Computed values

the reaction Mo((CH3)3CN)2Cl2(g) + 1/2 Si2H6(g) → Mo(s) + 2 CH3C(CH2)CH3(g) + SiCl2(g) + 5/2 H2(g) + N2(g) by ωB97M-V with measured sublimation enthalpies (remark: this method missed its lab check) -> ΔH_298K for the reaction 0.56 eV
reaction WH2Cp2(g) + 20 O3(g) → W(s) + 10 CO2(g) + 6 H2(g) + 20 O2(g) by ωB97M-V with measured sublimation enthalpies (remark: this method missed its lab check) -> ΔH_298K for the reaction -80.62 eV